Computed values

alpha-quartz SiO2 (P3221), Mg on Si's site next to S on O's site; HSE06 hybrid DFT (remark: the host may rearrange around Mg_Si(0)); E$_b$ (energy cost of separating the pair) for neutral defects 4.00 eV
monoclinic hafnium(IV) oxide (No. 14), Mg$_\text{Hf}$–S$_\text{O}$; HSE06 hybrid DFT (remark: Mg_Hf–S_O(+4) may not be converged); E$_b$ (energy cost of separating the pair) for Mg$_\text{Hf}$ (q = 0) + S$_\text{O}$ (q = +4) ⇌ (Mg$_\text{Hf}$–S$_\text{O}$) (q = +4) 4.25 eV
calcium difluoride (CaF$_2$) (No. 225), La$_\text{Ca}$–H$_\text{i}$; PBE0 (remark: the host may rearrange around La_Ca–H_i(-2); the host may rearrange around La_Ca(-1)); E$_b$ (energy cost of separating the pair) for La$_\text{Ca}$ (q = -1) + H$_\text{i}$ (q = -1) ⇌ (La$_\text{Ca}$–H$_\text{i}$) (q = -2) 0.10 eV
monoclinic ZrO2 (P21/c), Y on Zr's site next to interstitial H; HSE06 hybrid DFT (remark: the host may rearrange around Y_Zr(+1)); E$_b$ (energy cost of separating the pair) for Fermi level at the host's own trapped hole's level 0.08 eV
θ-aluminum(III) oxide, Si$_\text{Al}$–H$_\text{i}$; HSE06 hybrid DFT; E$_b$ (energy cost of separating the pair) for Fermi level at the valence band maximum -0.44 eV; E$_b$ (energy cost of separating the pair) for Fermi level in the middle of the gap -0.44 eV; E$_b$ (energy cost of separating the pair) for Fermi level at the conduction band minimum 0.27 eV; E$_b$ (energy cost of separating the pair) for neutral defects 4.01 eV
indium gallium zinc oxide (InGaZnO$_4$) (No. 10), Al$_\text{Zn}$–Mg$_\text{Zn}$, ordered alloy phase; PBE0; E$_b$ (energy cost of separating the pair) for Al$_\text{Zn}$ (q = +1) + Mg$_\text{Zn}$ (q = 0) ⇌ (Al$_\text{Zn}$–Mg$_\text{Zn}$) (q = +1) 0.01 eV
2H-aluminium nitride, C$_\text{N}$–Zn$_\text{Al}$; HSE06 hybrid DFT (remark: C_N–Zn_Al(+4) can rearrange into a lower defect; C_N–Zn_Al(+4) may not be converged; C_N(+4) may not be converged); E$_b$ (energy cost of separating the pair) for C$_\text{N}$ (q = +4) + Zn$_\text{Al}$ (q = 0) ⇌ (C$_\text{N}$–Zn$_\text{Al}$) (q = +4) 3.69 eV
4H-SiC (P63mc), Si on C's site next to Si on C's site; HSE06 hybrid DFT; E$_b$ (energy cost of separating the pair) for Fermi level at the valence band maximum 1.32 eV; E$_b$ (energy cost of separating the pair) for Fermi level in the middle of the gap 0.08 eV; E$_b$ (energy cost of separating the pair) for Fermi level at the conduction band minimum 0.08 eV; E$_b$ (energy cost of separating the pair) for neutral defects 0.08 eV
hafnium zirconate (HfZrO$_4$) (No. 7), La$_\text{Hf}$–La$_\text{Zr}$, ordered alloy phase; r2SCAN meta-GGA; E$_b$ (energy cost of separating the pair) for La$_\text{Hf}$ (q = 0) + La$_\text{Zr}$ (q = 0) ⇌ (La$_\text{Hf}$–La$_\text{Zr}$) (q = 0) 0.33 eV; E$_b$ (energy cost of separating the pair) for La$_\text{Hf}$ (q = -1) + La$_\text{Zr}$ (q = -1) ⇌ (La$_\text{Hf}$–La$_\text{Zr}$) (q = -2) -0.06 eV
wurtzite gallium mononitride, In$_\text{Ga}$–Mg$_\text{Ga}$; HSE06 hybrid DFT; E$_b$ (energy cost of separating the pair) for Fermi level in the middle of the gap -0.02 eV; E$_b$ (energy cost of separating the pair) for Fermi level at the conduction band minimum -0.02 eV
c-elemental silicon, Te$_\text{Si}$–V$_\text{Si}$; r2SCAN meta-GGA; E$_b$ (energy cost of separating the pair) for Te$_\text{Si}$ (q = +2) + V$_\text{Si}$ (q = -1) ⇌ (Te$_\text{Si}$–V$_\text{Si}$) (q = +1) 2.53 eV; E$_b$ (energy cost of separating the pair) for Te$_\text{Si}$ (q = +1) + V$_\text{Si}$ (q = -1) ⇌ (Te$_\text{Si}$–V$_\text{Si}$) (q = 0) 2.65 eV
beta-trisilicon tetranitride, O$_\text{i}$–O$_\text{i}$; r2SCAN meta-GGA (remark: O_i–O_i can rearrange into a lower defect); E$_b$ (energy cost of separating the pair) for O$_\text{i}$ (q = 0) + O$_\text{i}$ (q = 0) ⇌ (O$_\text{i}$–O$_\text{i}$) (q = 0) 1.34 eV; E$_b$ (energy cost of separating the pair) for O$_\text{i}$ (q = -1) + O$_\text{i}$ (q = 0) ⇌ (O$_\text{i}$–O$_\text{i}$) (q = -1) 1.73 eV